Calculated properties

polar orthorhombic (Pca21) ZrO2 with In on 3.12% of the cation sites and Ta on 3.12% of the cation sites (stress-free, one quasi-random Zr30InTaO64 cell) was studied in DFT-r2SCAN (remark: not checked against measurements), where its K_VRH equals 200 GPa and its GH equals 105 GPa.

TiSi2(s) formation via TiF4(g) + 12 SiH2Cl2(g) → TiSi2(s) + 8 SiHCl3(g) + 2 SiF2(g) + 8 H2(g) was studied in ωB97M-V with measured sublimation enthalpies and rev-vdW-DF2's formation energy of the solid (remark: this method missed its lab check), where its enthalpy change of the reaction at 298 K equals 0.14 eV.

Within r2SCAN on HSE06 geometries, the oxygen–oxygen complex (O_{i}–O_{i}) in 4H-SiC (4H polytype, charge +1, spin 1/2, about Cs symmetry, nucleus: Si with 4 C at 1.81 to 1.89 Å, 1.81 Å from the atom with the most spin, mean of 2 alike) (remark: this charge is never the stable one) is found to have an atomic spin population (Voronoi partitioning) of 0.003 electrons.

Within DD-RSH-CAM, a platinum substitutional on germanium (Pt_{Ge}) in zincblende GeSi is found to have a most positive stable charge of 1 e.

Within transition-state theory on rev-vdW-DF2//r2SCAN+rVV10, the reaction OH* + HexSH → C6H13S* + H2O (HexSH = hexanethiol) on amorphous HfO2 with 6.7 OH per nm² (1.19 nm² cell, gas at 10 Pa) (remark: not checked against measurements; one patch of a glass that a learned potential made) is found to have a −kB d ln k_des/d(1/T) of the gaseous product at 250 °C of 0.62 eV and a log10 of the desorption rate constant of the gaseous product in s⁻¹ at 250 °C of 10.4.

the Ir-Ir contact between fcc (111) faces with interfacial S at 6.9 at/nm² (listed from the bottom up, close-packed rows parallel, the two leads twinned) was studied in PBEsol + Landauer transport (remark: the same calculation in r2SCAN missed its lab check on sharp joins of pure metals; an idealized interface), where its RA product equals 0.643 fΩ m², its average probability of electron reflection equals 54.9 % and its areal Landauer conductance equals 0.8540 ×10¹⁵ S/m².

Within DFT-r2SCAN, interstitial Cl in Ni3Al in Pm-3m (most stable site, Cl next to 6 Ni) (remark: run without spin, though r2SCAN would give the crystal moments) is found to have a Cl vibrational energy ħω (lowest of three modes, frozen host lattice) of 42 meV, a second-lowest of the three local vibrational mode energies of Cl (host atoms fixed) of 54 meV and an energy of the highest of the three local vibrational modes of Cl in a frozen host lattice of 54 meV.

A copper substitutional on silicon (Cu_{Si}) in alpha-quartz SiO2 (net spin 2 μB at charge -1 and 1 μB at charge -2) was studied in HISS, where its generalized coordinate change ΔQ, charge states -1/-2 equals 2.50 amu^½ Å and its largest shift in atomic position between the relaxed -1 and -2 charge states equals 0.25 angstrom.